DFT results

crystal	symmetry	system	functional	remark	highest stable defect charge state [e]	lowest value of q among the stable charge states [e]
diarsenic triselenide	No. 12	F_Se, on the 4i site with 3 As neighbours at a mean 2.64 Å	HSE06 hybrid DFT	this method missed its lab check	1	-1